Simulation summary

| crystal | symmetry | case | functional | remark | result | experiment |
|---|---|---|---|---|---|---|
| InGa₂TeSe₂ | P3m1 | +3.6% biaxial strain in the (0001) plane, other dimensions held | r2SCAN+D3(BJ) | - | mean NN distance 2.596 Å; minimum first-shell coordination distance d_min of Te 2.672 Å; longest Te–neighbour distance in the first coordination sphere 2.677 Å | - |
| AgPS | Pnma | at 4.5 GPa | HISS | - | computed minimum direct band gap 1.503 eV | - |
| KTlH₂Cl₄ | I422 | - | HSE | - | heat of formation -1.06 eV atom⁻¹ | - |
| Ti4RuPd | P4/mmm | -3% biaxial strain in the (001) plane | GGA-PBEsol | - | strain energy 22.03 meV/atom; mean biaxial stress (tension positive) -7.061 GPa | - |
| CdZn₃W₄O₁₆ | P2 | - | r2SCAN+D3(BJ)-ATM | - | ⟨ε_∞⟩ 4.803; isotropically averaged refractive index n(λ → ∞) 2.192 | - |
| NaAg₂AlF₆ | R3̄ | - | GGA-PBEsol | - | computed electronic band gap 2.19 eV | - |
| AgF | P6₃/mmc | -2.4% biaxial strain in the (0001) plane | HSE | doubtful: it relaxed to a cell whose proportions differ from the given one's by over 8% | computed electronic band gap 1.56 eV | unstrained AgF (phase not stated): band gap = 2.8 eV (single crystal, indirect) |
| CdBe₄SSe₄ | I4̄m2 | - | PET-MAD-S 1.6 (machine-learned potential) | - | heat of formation -0.91 eV atom⁻¹ | - |